DFT-PBEsol predicts that the niobium zirconium titanium nitride NbZr2TiN4 in Pmm2, No. 25 has a resistivity ρ at 300 K of 23.8 micro-ohm cm.

DFT-r2SCAN predicts that Ti4GaC2S in P-6m2 has a resistivity ρ at 300 K of 19.6 micro-ohm cm.

DFT-PBEsol predicts that TaAu intermetallic in P4/mmm, No. 123 (on the lattice of TaPt) has a resistivity ρ at 300 K of 10.6 micro-ohm cm.

DFT-PBEsol gives CuAl7 in Fmmm (on the lattice of AgAl7) a resistivity ρ at 300 K of 7.3 micro-ohm cm.

DFT-PBEsol gives AlCu in Cm a resistivity ρ at 300 K of 8.9 micro-ohm cm. In experiments on AlCu (body-centered orthorhombic), the resistivity is 11.4 μΩ cm.

DFT-r2SCAN gives B31 NiSi (-2% uniaxial strain along [001]) a resistivity ρ at 300 K of 8.7 micro-ohm cm. Experiment gives unstrained NiSi (Pnma) a resistivity of 14 μΩ cm.

DFT-PBEsol predicts that YCu4Ag intermetallic in F-43m, No. 216 (on the lattice of YPd4Ag) has a resistivity ρ at 300 K of 37.9 micro-ohm cm.

DFT-PBEsol predicts that SrCd2Al3 intermetallic in P6/mmm, No. 191 has a resistivity ρ at 300 K of 17.5 micro-ohm cm.

DFT-r2SCAN predicts that YRhPO in P4/nmm, No. 129 has a resistivity ρ at 300 K of 63.8 micro-ohm cm.

DFT-PBEsol predicts that Ca2PdCuN2 in Pmmm (remark: doubtful: it relaxed to a cell whose proportions differ from the given one's by over 8%) has a resistivity ρ at 300 K of 6.7 micro-ohm cm.

DFT-PBEsol gives the calcium scandium telluride CaSc2Te3 in P-3m1, No. 164 a resistivity ρ at 300 K of 64.8 micro-ohm cm.

DFT-r2SCAN predicts that Y3Ru2Au intermetallic in P4/mmm, No. 123 has a resistivity ρ at 300 K of 10.4 micro-ohm cm.

DFT-PBEsol gives TiTaHfRu3 intermetallic in P3m1, No. 156 (on the lattice of TiTaNbRu3) a resistivity ρ at 300 K of 19.4 micro-ohm cm.

DFT-r2SCAN gives Ga4N3As in P3m1, No. 156 (+1.5% biaxial strain in the (10-10) plane) a resistivity ρ at 300 K of 28.3 micro-ohm cm.

DFT-PBEsol predicts that the titanium palladium germanide TiPdGe in P-6m2, No. 187 has a resistivity ρ at 300 K of 27.7 micro-ohm cm.

DFT-r2SCAN gives Sc4NiCu3 intermetallic in P4/mmm, No. 123 a resistivity ρ at 300 K of 21.5 micro-ohm cm.

DFT-PBEsol gives MgZrZn intermetallic in P4/nmm, No. 129 a resistivity ρ at 300 K of 26.6 micro-ohm cm.

DFT-r2SCAN predicts that BaIrNiAu intermetallic in R3m, No. 160 has a resistivity ρ at 300 K of 20.7 micro-ohm cm.

DFT-PBEsol gives the tantalum niobium tungsten carbide Ta2NbWC2 in P3m1, No. 156 a resistivity ρ at 300 K of 16.9 micro-ohm cm.

DFT-PBEsol predicts that NbPt6Sn intermetallic in P4/mmm, No. 123 has a resistivity ρ at 300 K of 70.9 micro-ohm cm.

DFT-PBEsol gives A15 V3Co a resistivity ρ at 300 K of 26.4 micro-ohm cm.

DFT-PBEsol predicts that the lanthanum nickel copper silicide LaNiCuSi in P-6m2, No. 187 has a resistivity ρ at 300 K of 42.9 micro-ohm cm.

DFT-r2SCAN predicts that the zirconium silicide Zr3Si5 in P-62m, No. 189 has a resistivity ρ at 300 K of 54.7 micro-ohm cm.

DFT-PBEsol predicts that Mg2ScPd2 in C2/m has a resistivity ρ at 300 K of 17.3 micro-ohm cm.